First-principles data

Crystal  Case  Theory  Remark  Result
a-InZnO (In:Zn = 1:2)  O atom (bonded to 3 In and 1 Zn; 3.21 Å from the defect) at an O vacancy with two H 4.1 and 4.2 Å away (charge 0; as two H on metals; the missing O was bonded to 4 In; the metals nearest to the vacant site are In at 2.3 Å, In at 2.6 Å, In at 2.6 Å, In at 2.8 Å and Zn at 3.0 Å)  r2SCAN meta-GGA  such values missed their lab check; a learned potential made the glass  ¹⁷O QCC (C_Q) 2.57 MHz; quadrupolar asymmetry parameter η$_Q$ 0.05
a-InGaO (In:Ga = 1:2)  O atom (bonded to 2 In and 1 Ga; 2.69 Å from the defect) at interstitial H (charge -1; as a hydroxyl; nearest metals Ga at 2.5 Å, In at 2.7 Å, Ga at 3.1 Å, In at 3.2 Å and Ga at 3.2 Å)  HSE06 on r2SCAN geometries  such values missed their lab check; a learned potential made the glass; the structure isn't a minimum in HSE06; metals trap two of the electrons, and in HSE06 such forms are almost never as stable as charge +1; includes a lasting rearrangement of the glass  ¹⁷O QCC (C_Q) 6.13 MHz
amorphous Ga-Zn oxide (Ga:Zn = 1:1)  O atom (bonded to 2 Ga and 2 Zn; 2.86 Å from the defect) at an O vacancy holding two H (charge +2; as one H on metal and a hydroxyl; the missing O was bonded to 1 Ga and 2 Zn; nearest metals Ga at 1.7 Å, Zn at 2.1 Å, Zn at 2.1 Å, Zn at 2.9 Å and Zn at 3.8 Å)  LAK on r2SCAN geometries  such values missed their lab check; a learned potential made the glass  ¹⁷O QCC (C_Q) 3.11 MHz
a-InZnO (In:Zn = 5:1)  O atom (bonded to 4 In at 2.10 to 2.17 Å), defect-free, melt-quenched sample 3  r2SCAN meta-GGA  such values missed their lab check; a learned potential made the glass  ¹⁷O QCC (C_Q) 2.04 MHz; quadrupolar asymmetry parameter η$_Q$ 0.30
a-In–Ga–Zn–O with cation ratio In:Ga:Zn = 1:3:6  O atom (bonded to 2 In and 2 Zn; 2.47 Å from the defect) at an O vacancy holding two H (charge 0; as two H on metals; the missing O was bonded to 3 In and 1 Zn; nearest metals Zn at 2.3 Å, In at 2.3 Å, In at 2.4 Å, In at 2.5 Å and In at 3.0 Å)  HSE06 on r2SCAN geometries  such values missed their lab check; a learned potential made the glass  ¹⁷O QCC (C_Q) -2.84 MHz
amorphous In-Ga-Zn oxide (In:Ga:Zn = 1:4:1)  O atom (bonded to 3 Ga and 1 Zn at 1.88 to 2.49 Å), defect-free, quenched sample 3  HSE06 on r2SCAN geometries  such values missed their lab check; a learned potential made the glass  ¹⁷O QCC (C_Q) 5.75 MHz
a-InZnO (In:Zn = 2:1)  O atom (bonded to 1 In and 3 Zn at 1.95 to 2.19 Å), defect-free, melt-quenched sample 4  HSE06 on r2SCAN geometries  such values missed their lab check; a learned potential made the glass  ¹⁷O QCC (C_Q) 3.40 MHz
a-In–Ga–Zn–O with cation ratio In:Ga:Zn = 3:2:1  O atom (bonded to 2 In and 2 Ga; 3.92 Å from the defect) at interstitial H (charge -1; as a hydroxyl; nearest metals Ga at 2.4 Å, Ga at 2.5 Å, In at 2.6 Å, In at 2.9 Å and Ga at 3.3 Å)  LAK on r2SCAN geometries  such values missed their lab check; a learned potential made the glass; metals trap two of the electrons, and in HSE06 such forms are almost never as stable as charge +1  ¹⁷O QCC (C_Q) 2.50 MHz
a-In–Ga–Zn–O with cation ratio In:Ga:Zn = 1:3:2  O atom (bonded to 1 In and 2 Zn; 2.23 Å from the defect) at interstitial H (charge -1; as a hydroxyl; nearest metals Ga at 2.4 Å, Ga at 2.7 Å, Ga at 2.7 Å, Zn at 2.7 Å and Zn at 2.7 Å)  HSE06 on r2SCAN geometries  such values missed their lab check; a learned potential made the glass; metals trap two of the electrons, and in HSE06 such forms are almost never as stable as charge +1; includes a lasting rearrangement of the glass  ¹⁷O QCC (C_Q) -2.30 MHz
amorphous Ga-Zn oxide (Ga:Zn = 1:5)  O atom (neighbours Ga at 1.89 Å (which has 5 O), Zn at 1.90 Å (4 O), Zn at 1.94 Å (4 O); 3.25 Å from the defect) at an O vacancy holding two H (charge 0; as two H on metals; the missing O was bonded to 1 Ga and 3 Zn; nearest metals Zn at 1.6 Å, Ga at 2.0 Å, Zn at 2.2 Å, Zn at 2.3 Å and Ga at 3.3 Å)  r2SCAN meta-GGA  such values missed their lab check; a learned potential made the glass  ¹⁷O QCC (C_Q) 4.07 MHz; quadrupolar asymmetry parameter η$_Q$ 0.35
a-In–Ga–Zn–O with cation ratio In:Ga:Zn = 3:1:1  O atom (bonded to 2 In and 1 Zn; 2.82 Å from the defect) at an O vacancy (charge +2; the missing O was bonded to 3 In; nearest metals In at 2.2 Å, In at 2.5 Å, In at 3.1 Å, Ga at 3.5 Å and In at 3.5 Å)  HSE06 on r2SCAN geometries  such values missed their lab check; a learned potential made the glass  ¹⁷O QCC (C_Q) -6.15 MHz
amorphous In-Zn oxide (In:Zn = 1:3)  O atom (bonded to 1 In and 3 Zn; 3.63 Å from the defect) at interstitial H (charge +1; as a hydroxyl; nearest metals Zn at 2.2 Å, Zn at 2.5 Å, In at 2.7 Å, In at 2.8 Å and Zn at 2.8 Å)  HSE06 on r2SCAN geometries  such values missed their lab check; a learned potential made the glass  ¹⁷O QCC (C_Q) 3.75 MHz